First-principles data

| crystal | symmetry | system | functional | remark | surface formation energy [J/m2] |
|---|---|---|---|---|---|
| SrHg₂In₂(1 0 0) surface | No. 139 | 9.1 Å thick layer | PBEsol | - | 0.69 |
| Ta₆VFe(1 0 0) surface | No. 139 | 4.5 Å thick layer | HSE06 | doubtful: it includes the strain energy of another functional's geometry | 2.75 |
| CuBO₂(1 1 0) surface | No. 122 | 15.2 Å thick layer | r2SCAN+D3(BJ)-ATM | - | 0.72 |
| Ba₂Pt₆GeAs(112̄0) surface | No. 166 | 13.4 Å thick layer | HSEsol | doubtful: it includes the strain energy of another functional's geometry | 0.96 |